Computed values

Calculations on La2ZnTiO6 (P21/c) with r2SCAN yield a Zn quadrupolar coupling constant CQ (absolute value) of 1.20 MHz, a highest NQR transition frequency for Zn of 0.351 MHz, a principal EFG component Vzz at the Ti site of -0.63 ×10²¹ V/m², an asymmetry parameter η of the Ti EFG tensor of 0.85, a Ti quadrupolar coupling constant CQ (absolute value) of 3.78 MHz and a highest NQR transition frequency for Ti of 0.747 MHz. With r²SCAN+U+rVV10, we obtain for RbMgMnBr5 (C2/c) a Mg quadrupolar coupling constant CQ (absolute value) of 6.05 MHz, a highest NQR transition frequency for Mg of 1.69 MHz, a principal EFG component Vzz at the Mn site of -1.49 ×10²¹ V/m², an asymmetry parameter η of the Mn EFG tensor of 0.93, a Mn quadrupolar coupling constant CQ (absolute value) of 11.9 MHz and a highest NQR transition frequency for Mn of 3.17 MHz. With r2SCAN, we obtain for Sr2Rh4Sn3Sb (P-4m2) a Sb quadrupolar coupling constant CQ (absolute value) of 193 MHz and a highest NQR transition frequency for Sb of 57.9 MHz. Calculations on Zn2BO4H (No. 4) with r2SCAN yield a B quadrupolar coupling constant CQ (absolute value) of 2.56 MHz and a highest NQR transition frequency for B of 1.28 MHz. With r²SCAN+rVV10, we obtain for TiCs2Po3 (No. 63) a Ti quadrupolar coupling constant CQ (absolute value) of 8.01 MHz and a highest NQR transition frequency for Ti of 1.67 MHz. With r2SCAN, we obtain for NaBaUN3 (C2/c) a Ba quadrupolar coupling constant CQ (absolute value) of 29.3 MHz, a highest NQR transition frequency for Ba of 14.8 MHz, a principal EFG component Vzz at the U site of 62.8 ×10²¹ V/m² and an asymmetry parameter η of the U EFG tensor of 0.35. Calculations on C12H8F2OS (No. 2) with r²SCAN+rVV10 yield a S quadrupolar coupling constant CQ (absolute value) of 28.2 MHz and a highest NQR transition frequency for S of 14.2 MHz. With r²SCAN+rVV10, we obtain for TaSrKS4 (No. 11) a Sr quadrupolar coupling constant CQ (absolute value) of 29.3 MHz, a highest NQR transition frequency for Sr of 4.75 MHz, a principal EFG component Vzz at the Ta site of -10.7 ×10²¹ V/m², an asymmetry parameter η of the Ta EFG tensor of 0.63, a Ta quadrupolar coupling constant CQ (absolute value) of 822 MHz and a highest NQR transition frequency for Ta of 169 MHz. With r²SCAN+rVV10, we obtain for CuAgYTe3 (No. 11) a Cu quadrupolar coupling constant CQ (absolute value) of 5.74 MHz and a highest NQR transition frequency for Cu of 2.98 MHz. With r2SCAN, we obtain for BaLiKF4 (No. 63) a Li quadrupolar coupling constant CQ (absolute value) of 0.147 MHz, a highest NQR transition frequency for Li of 0.073 MHz, a principal EFG component Vzz at the Ba site of -6.97 ×10²¹ V/m², an asymmetry parameter η of the Ba EFG tensor of 0.18, a Ba quadrupolar coupling constant CQ (absolute value) of 39.8 MHz and a highest NQR transition frequency for Ba of 20.0 MHz. Calculations on C16H16N2O4Zn (No. 13) with r²SCAN+rVV10 yield a Zn quadrupolar coupling constant CQ (absolute value) of 7.82 MHz and a highest NQR transition frequency for Zn of 2.33 MHz. Calculations on Li4OCl2 (No. 139) with r2SCAN yield a Cl quadrupolar coupling constant CQ (absolute value) of 0.102 MHz and a highest NQR transition frequency for Cl of 0.051 MHz.